Compound, Space group, Method, Remark, Magnetization M [μ_B/atom]
NiMn₂Fe₂Se₅, C2, r2SCAN, -, 0.00
Hf3Pb, R3m, r2SCAN, -, 0.00
LiVF₃, P6₃22, r²SCAN+U, -, 0.00
LiAg₃Te₂, P2₁, PBE, -, 0.00
Li₅Sn, Cmcm, r2SCAN, -, 0.00
BaBeSiO4, F-43m, HSE06, -, 0.00
ZrMn6Ga6, Amm2, r2SCAN, -, 0.00
SrSiH₂, Pnma, r2SCAN, -, 0.00
Zr₃TiOs₃Si₂, P-62m, r2SCAN, -, 0.00
RbPuO₄, P4/mmm, r2SCAN, -, 0.00
Ca₃BN₃, P4/mmm, r²SCAN+rVV10, -, 0.00
Al(CO₃)F, P-62c, HSE06, -, 0.00
Hf2IrGe, Cmc21, r2SCAN, -, 0.00
Co4Pt, Pnma, PBE, -, 1.44
lithium orthovanadate (Li₃VO₄), P6₃mc, r2SCAN, -, 0.00
KLiZnCl4, I-4, r²SCANh, -, 0.00
LuYO3, R-3, r²SCAN+U, -, 0.00
LiAu₂Cl₃, C222₁, HSE06, -, 0.00
double perovskite NaBa₂IO₆, -, r²SCAN+rVV10, -, 0.00
IrGe, Pnma, PBE, -, 0.00
BiBrCl₂, P2₁/c, r²SCAN+D4, -, 0.00
TlCr₅Te₈, C2/m, r²SCAN+rVV10, -, 1.07
Sr₃Ir₄Sn₄, I-43m, PBE, -, 0.00
Rb2NaInF6, P-3m1, PBE0, -, 0.00
V₄SiSb₂, I4/mcm, PBE, -, 0.00
Ag2MnTe2, Cc, r²SCANh, -, 0.00
NdSbTe, P4/nmm, r²SCAN+rVV10, 4f moments left out, 0.00
VW₂P, I-42m, r2SCAN, -, 0.00
AgCrOF₅, Cm, r2SCAN, -, 0.00
Ca₅La₂C, R-3m, PBE, -, 0.00
Rb₂LaSbS₄, Cm, r2SCAN, -, 0.00
zinc telluride (ZnTe), P-1, PBE, -, 0.00